DD-RSH-CAM run on magnesium aluminate spinel, Ru_Mg defect finished: distance from the Ru atom to its nearest neighbour, O (charge -3) = 1.94 Å, displacement of the Ru atom from the lattice site (charge -3) = 0.77 Å